DFT results

With r²SCAN, we obtain for ScGaAl2N4 (P2/m) (remark: without LO-TO splitting) a maximum zone-center phonon frequency (no LO-TO splitting) of 742 cm^-1.

With GGA-PBEsol, we obtain for Hf2ZrTa3Cr6 (Cmmm) (remark: without LO-TO splitting) a maximum zone-center phonon frequency (no LO-TO splitting) of 242 cm^-1.

With rVV10, we obtain for SnZnSe2 (P63mc) (remark: without LO-TO splitting) a maximum zone-center phonon frequency (no LO-TO splitting) of 226 cm^-1.

Calculations on InGa3P3As (P3m1) with HISS (remark: without LO-TO splitting) yield a maximum zone-center phonon frequency (no LO-TO splitting) of 398 cm^-1.

With PET-OMat-S (machine-learned potential), we obtain for AgCu2Sn2 (P-6m2) (remark: without LO-TO splitting) a maximum zone-center phonon frequency (no LO-TO splitting) of 192 cm^-1.

Calculations on Zn2Ga2Sn2Sb5P (C2) with GGA-PBEsol (remark: without LO-TO splitting) yield a maximum zone-center phonon frequency (no LO-TO splitting) of 297 cm^-1.

With HSE06+D3, we obtain for TiSe2Br2 (C2/m) (on the lattice of ZrSe2Br2) (remark: without LO-TO splitting) a maximum zone-center phonon frequency (no LO-TO splitting) of 353 cm^-1.

Calculations on Sc2RuPt (P4/mmm) with PET-OMAD-S (machine-learned potential) (remark: without LO-TO splitting) yield a maximum zone-center phonon frequency (no LO-TO splitting) of 336 cm^-1.

Calculations on PdGaSn (F-43m) with HSE (remark: without LO-TO splitting) yield a maximum zone-center phonon frequency (no LO-TO splitting) of 163 cm^-1.

With BEEF-vdW, we obtain for CdZn2HgSeTe3 (Cm) (+2% biaxial strain in the (001) plane) (remark: without LO-TO splitting) a maximum zone-center phonon frequency (no LO-TO splitting) of 166 cm^-1.

With optB86b-vdW, we obtain for F (C2/m) (at 4.5 GPa) (remark: without LO-TO splitting) a maximum zone-center phonon frequency (no LO-TO splitting) of 942 cm^-1.

With GGA-PBEsol, we obtain for SrCuSeF (P4/nmm) (remark: without LO-TO splitting) a maximum zone-center phonon frequency (no LO-TO splitting) of 302 cm^-1.